DFT results

Compound, Symmetry, System, Theory, Result
Mo8V3, C2/m, "Ti on the vanadium site (site 2 of 2), 1-in-9 replacement", r2SCAN+rVV10, N(E) within ~0.4 eV of E_F 0.548 states/eV per atom
La2Ca4As3O2, I4/mmm, -, PBEsol, N(E) within ~0.4 eV of E_F 0.262 states/eV per atom; Voigt–Reuss–Hill shear modulus 40.68 GPa; Young's modulus E in the Hill approximation 102.1 GPa; c11 118.0 GPa; c12 60.13 GPa; c13 31.63 GPa